Formula	Symmetry	Case	Theory	Remark	Result
Cu<sub>2</sub>Te (cuprous telluride)	C2/m	neutral interstitial Te (Te<sub>i</sub>), supercell size: 24 atoms	HSE06+D3(BJ)	-	average DOS within approximately ±0.4 eV of the Fermi level 0.198 states/eV per atom
BaSi<sub>2</sub> (barium silicide)	P6/mmm	-	HSE06	-	average DOS within approximately ±0.4 eV of the Fermi level 0.447 states/eV per atom
Sr2MgPd4Sb3	P-4m2	Bi substituting for Sb (5-fold site), 6.67% Bi	EV93	-	average DOS within approximately ±0.4 eV of the Fermi level 0.435 states/eV per atom
TaNb<sub>2</sub>WP<sub>4</sub>	Pmm2	neutral Nb antisite on the W site (NbW), supercell size: 32 atoms	HSE06	-	average DOS within approximately ±0.4 eV of the Fermi level 0.273 states/eV per atom
La<sub>2</sub>Cu<sub>3</sub>Al	P6<sub>3</sub>/mmc	-	r²SCAN+SOC	-	average DOS within approximately ±0.4 eV of the Fermi level 0.473 states/eV per atom
NiAgPd<sub>2</sub>In	Cm	-	r2SCAN	-	average DOS within approximately ±0.4 eV of the Fermi level 0.547 states/eV per atom; spin polarization ratio near the Fermi energy -38.51 %; maximum atom-resolved spin moment 1.068 μB
NiAl<sub>2</sub>	Fm-3m	-	PBEsol	-	average DOS within approximately ±0.4 eV of the Fermi level 0.449 states/eV per atom
Mg<sub>4</sub>ZrNb<sub>3</sub>N<sub>8</sub>	R-3m	neutral missing N atom (VN) (next to 3 Mg and 3 Nb), supercell size: 32 atoms	HSE06	-	average DOS within approximately ±0.4 eV of the Fermi level 0.214 states/eV per atom
Cr	Pm-3n	Mg substituting for Cr (12-fold site), 3.12% Mg	LDA	-	average DOS within approximately ±0.4 eV of the Fermi level 0.888 states/eV per atom
HfNbPtS<sub>6</sub>	P3m1	neutral interstitial Pt (Pt<sub>i</sub>), supercell size: 36 atoms	r²SCAN+rVV10	-	average DOS within approximately ±0.4 eV of the Fermi level 0.256 states/eV per atom
PtNi<sub>3</sub>Si<sub>2</sub>	P4mm	Al-on-Si substitution (AlSi) (next to 5 Ni and 4 Pt), site fraction 1/8	r²SCAN+SOC	-	average DOS within approximately ±0.4 eV of the Fermi level 0.211 states/eV per atom
ScTiPd<sub>6</sub>	P4/mmm	neutral missing Pd atom (VPd) (next to 8 Pd and 4 Ti), supercell size: 32 atoms	TM	doubtful	average DOS within approximately ±0.4 eV of the Fermi level 0.492 states/eV per atom
LaAg8Te6	R-3	-	HISS	-	average DOS within approximately ±0.4 eV of the Fermi level 0.308 states/eV per atom
Nb<sub>2</sub>W<sub>3</sub>Si<sub>3</sub>C<sub>8</sub>	P3m1	-	HSE06	-	average DOS within approximately ±0.4 eV of the Fermi level 0.321 states/eV per atom; Voigt–Reuss–Hill shear modulus 66.10 GPa; isotropic Young's modulus in the Voigt–Reuss–Hill (VRH) scheme 180.8 GPa; elastic stiffness constant C<sub>11</sub> 353.3 GPa; elastic stiffness constant C<sub>12</sub> 123.8 GPa; elastic stiffness constant C<sub>13</sub> 173.1 GPa
AuCuSn<sub>2</sub>	P-1	-	HSE06	-	average DOS within approximately ±0.4 eV of the Fermi level 0.315 states/eV per atom
Pd<sub>2</sub>F<sub>5</sub>	P-1	Cl-on-F substitution (ClF) (site 2 of 3), site fraction 1/20	PBEsol	-	average DOS within approximately ±0.4 eV of the Fermi level 0.495 states/eV per atom
Co2HfSi2	I4/mmm	Li substituting for Hf, 1 in 5	rMS-RPBEl	-	average DOS within approximately ±0.4 eV of the Fermi level 0.426 states/eV per atom
InAuNiSn	P3m1	neutral Ni vacancy (next to 2 Au and 6 Sn), 36-atom cell	PBEsol	-	average DOS within approximately ±0.4 eV of the Fermi level 0.481 states/eV per atom
VCr<sub>5</sub>W<sub>2</sub>	C2	-	r2SCAN	-	average DOS within approximately ±0.4 eV of the Fermi level 0.570 states/eV per atom; enthalpy of mixing ΔH<sub>mix</sub> from the Immm end members V<sub>3</sub>W and Cr<sub>3</sub>W -39.37 meV/atom
Ag<sub>8</sub>CuSn<sub>2</sub>	C2/m	-	r2SCAN	-	average DOS within approximately ±0.4 eV of the Fermi level 0.270 states/eV per atom
Hf<sub>6</sub>C<sub>3</sub>N<sub>2</sub>O	P-1	-	optB88-vdW	-	average DOS within approximately ±0.4 eV of the Fermi level 0.231 states/eV per atom
PdCu<sub>4</sub>Sb	F-43m	neutral missing Cu atom (VCu), supercell size: 24 atoms	rev-vdW-DF2	-	average DOS within approximately ±0.4 eV of the Fermi level 0.434 states/eV per atom
Y<sub>6</sub>CuBi<sub>2</sub>	P31m	In-on-Bi substitution (InBi), site fraction 1/6	r2SCAN	doubtful: two programs disagree under PBEsol	average DOS within approximately ±0.4 eV of the Fermi level 0.690 states/eV per atom; cell spin magnetic moment 14.62 μB
Nb<sub>4</sub>O<sub>5</sub>	P4<sub>2</sub>/nmc	-	TM	-	average DOS within approximately ±0.4 eV of the Fermi level 0.313 states/eV per atom
TiNb2C2	C2/c	Zr substituting for Ti, 1 in 6	r2SCAN	-	average DOS within approximately ±0.4 eV of the Fermi level 0.488 states/eV per atom
MoCrAs<sub>3</sub>P	Cm	-	LDA	-	average DOS within approximately ±0.4 eV of the Fermi level 0.462 states/eV per atom
Hf<sub>4</sub>Ti<sub>4</sub>C<sub>5</sub>	R3m	Cl-on-C substitution (ClC) (site 3 of 3), site fraction 1/10	TM	-	average DOS within approximately ±0.4 eV of the Fermi level 0.433 states/eV per atom
RbAgInCl6	C2	neutral He interstitial, 27-atom cell	HSE06	doubtful: the average over energy may be far from the value at the Fermi level itself, and can even change the other way	average DOS within approximately ±0.4 eV of the Fermi level 0.296 states/eV per atom
YScB<sub>4</sub>	P6/mmm	neutral interstitial C atom (C<sub>i</sub>), supercell size: 24 atoms	r2SCAN	-	average DOS within approximately ±0.4 eV of the Fermi level 0.263 states/eV per atom
Ti<sub>4</sub>Mo<sub>4</sub>C<sub>3</sub>N<sub>5</sub>	P3m1	W-on-Mo substitution (WMo) (site 2 of 4), doped with 25% tungsten	r2SCAN	-	average DOS within approximately ±0.4 eV of the Fermi level 0.486 states/eV per atom
Nb13Rh3	Amm2	neutral Rh-on-Nb antisite (site 1 of 7), 32-atom cell	r2SCAN	-	average DOS within approximately ±0.4 eV of the Fermi level 0.800 states/eV per atom
Sr<sub>2</sub>Au<sub>3</sub>Ga<sub>4</sub>Sb	C222	Zn-on-Ga substitution (ZnGa) (site 1 of 3), site fraction 1/12	r²SCAN+SOC	-	average DOS within approximately ±0.4 eV of the Fermi level 0.375 states/eV per atom